Computed values

a free-standing (10-10) film of 12 cation layers cut from α (corundum, R-3c) Al2O3, indexed on a 4.8 × 4.8 × 13.0 Å cell, with 9 H2O taken up on each face per 62 Å² cell by r2SCAN+rVV10 (remark: not checked against measurements) → average surface M–O_3c bond length 1.87 Å, mean Bader charge of 3-coordinate oxygen at the surface -1.63 e, mean surface M–(μ_1-OH) distance 1.85 Å, average Bader charge of surface OH bonded to 1 cation -0.77 e, ⟨M–OH⟩ bond length for surface OH shared by 2 metal centers 1.87 Å, mean Bader charge of surface μ_2-OH -0.85 e
TaN in P-6m2, Ni on N's site by PBEsol on r2SCAN geometries (remark: not checked against measurements; may not be converged with the cell's size) → Ni impurity formation energy, referenced to bulk Ni and N2 7.83 eV
a-InGaZnO4 with a surface OH coverage of 6.9 per nm², reaction aniline → NHPh* + H* (by N-H scission), 1.16 nm² surface unit cell, gas-phase pressure of 10 Pa by transition-state theory on ωB97M-V//r2SCAN+rVV10 (remark: r2SCAN+rVV10 missed its lab check on sticking probabilities; one patch of a glass that a learned potential made; the slab has a lower form; with estimated vibrations) → activation energy for reaction out of the adsorbed state from the Arrhenius equation at 250 °C 0.56 eV, decadic logarithm of the rate coefficient in s⁻¹ for reaction out of the adsorbed state at 250 °C 7.9, log10 of the backward rate constant (s⁻¹) at 250 °C 6.3, log10 of the site-normalised forward rate (s⁻¹) at 250 °C, reverse step neglected 4.3
layer-ordered wurtzite GaN with Sc on 33.3% of cation sites, filling one basal plane after the next adjacent one, no external stress, supercell composition Ga32Sc16N48 by r2SCAN+rVV10 → density ρ 5.098 g/cm3, effective polar phonon frequency normal to the c axis 536 cm^-1, ω_eff,∥ of the polar phonons (∥ c) 504 cm^-1
bare Mo(110) as against amorphous SiO2 with 4.1 × 10¹⁴ OH/cm², initial uptake of tetrakis(dimethylamido)molybdenum after the inhibitor acetylacetone (enol) (100 Pa; a layer with a one-molecule gap in each cell wherever it stays), precursor pressure of 10 Pa by transition-state theory on rev-vdW-DF2//r2SCAN+rVV10 (no better than guessing on published processes) (remark: this method missed its lab check on sticking probabilities; first steps on ideal surfaces, not a film's selectivity; one patch of a glass that a learned potential made; the slab has a lower form; this approach missed its lab check on selectivity; uptake on Mo(110) may be too high; uptake on SiO2 may be too high) → lg of the substrate-to-substrate uptake rate ratio, Mo(110) divided by SiO2, T = 150 °C -10.8, lg of the substrate-to-substrate uptake rate ratio, Mo(110) divided by SiO2, T = 250 °C -10.5, lg of the substrate-to-substrate uptake rate ratio, Mo(110) divided by SiO2, T = 350 °C -10.3
COOH(a) → CO(a) + OH(a) on the molybdenum (111) surface by optB88-vdW//rev-vdW-DF2 (remark: not checked against measurements) → reaction energy with each species adsorbed separately -1.01 eV
amorphous In-Ga-Zn oxide (In:Ga:Zn = 1:3:2), O atom (bonded to 1 In and 2 Ga; 2.36 Å from the defect) at an O vacancy holding one H (charge +1; as H on metal; the missing O was bonded to 1 In and 3 Ga; nearest metals Ga at 1.6 Å, Ga at 2.3 Å, In at 2.4 Å, Ga at 2.5 Å and Ga at 3.1 Å) by LAK on r2SCAN geometries (remark: such values missed their lab check; a learned potential made the glass) → ¹⁷O C_Q 5.45 MHz
CH(ad) + O(ad) → C(ad) + OH(ad) on (111)-oriented Rh by harmonic transition-state theory on r2SCAN+rVV10//rev-vdW-DF2 (remark: the same calculation in rev-vdW-DF2 missed its lab check on barriers; the slab's lower magnetic state isn't used) → log10 of the forward rate constant in site⁻¹ s⁻¹ at 200 °C and unit coverages -6.1, log10 of the forward rate constant in site⁻¹ s⁻¹ at 300 °C and unit coverages -2.7, log10 of the forward rate constant in site⁻¹ s⁻¹ at 400 °C and unit coverages -0.3, 300 °C reverse rate constant per site at unit coverages, log10(k/s⁻¹) 0.9